Calculations on the gas-phase dissociative electron attachment e⁻ + triaz → (CH3)2CHNNN⁻ + iPr (parent molecule: the neutral radical of the 1,3-diisopropyltriazenido ligand) with CCSD(T)//ωB97X-D3(BJ) (remark: not checked against measurements) yield a thermochemical threshold energy at 0 K of 0.60 eV. With r²SCAN+rVV10, we obtain for the band of the bend of SiH bonded to three Mo (the higher in wavenumber of 2 such; one mode per cell) at the reacting site before the step SiH3* → SiH2* + H* (earlier: SiH4 dissociates at its bond to H) on bare (110)-oriented Mo (computational cell 1.1 nm² in area) (remark: such values missed their lab check in r2SCAN+rVV10) a harmonic wavenumber of 644 cm-1 and a harmonic wavenumber with D in place of H of 474 cm-1. With PW6B95-D3(BJ)//ωB97X-D3(BJ), we obtain for the gas-phase protolysis WH2Cp2 + CH3CH2OH → WH(CH3CH2O)Cp2 + H2 (remark: the same calculation in ωB97M-V missed its lab check on transition metals' reaction enthalpies) a reaction enthalpy at 298 K of 10.2 kJ/mol. Calculations on the antipolar Pbca phase of HfO$_{2}$ with Er substituted on 6.25% of the cation sites and 1.56% of the O sites vacant for charge compensation (+2% biaxial strain relative to the polar phase's (001) plane, lowest-energy orientation for this phase, one Hf$_{30}$Er$_{2}$O$_{63}$ SQS cell) with HSE06 on r²SCAN+rVV10 geometries (remark: not checked against measurements; 4f levels left out) yield a highest filled level relative to the polar Pca21 film's (aligned at the anions) of -0.07 eV and a lowest empty level relative to the polar Pca21 film's (aligned at the anions) of 0.43 eV.